According to DFT (r2SCAN), H at the [12̄10](101̄1) STGB in hcp Ru (tilt axis [12̄10], boundary plane (101̄1)) (lowest-energy site, one solute atom per 0.66 nm²) has a minimum H-Ru distance from the solute of 1.92 Å, a Q_Bader(H solute) of -0.23 e and a V_Vor(H solute) of 7.7 Å^3. At the DFT (r2SCAN) level, interfacial H in the Ru(0001)/N-TiN(111) coincidence interface (N-terminated TiN) (energetically preferred site, 1.01 nm² of interface per solute atom, 16:13 surface cells matched at 13.9°, mismatch strain of 0.3% and 0.3% taken up by TiN) (remark: an idealized interface, with no sites tried inside the TiN) shows a minimum H-Ru distance from the solute of 1.86 Å, a Q_Bader(H solute) of -0.20 e and a V_Vor(H solute) of 7.4 Å^3. At the DFT (r2SCAN) level, the Σ5 (210)[001] symmetric tilt grain boundary in CsCl-type RuAl containing interstitial H (lowest-energy site, one solute atom per 1.19 nm²) shows a minimum H-Ru distance from the solute of 1.87 Å, a minimum H-Al distance from the solute of 2.50 Å, a Q_Bader(H solute) of -0.28 e and a V_Vor(H solute) of 9.0 Å^3.